First-principles data

O6 Si2 Ti1 (space group #15) | HSE06 (remark: with a line 71% as strong at 359 cm⁻¹) | HSE06 Raman shift of the most intense line above 50 cm⁻¹: 501 cm-1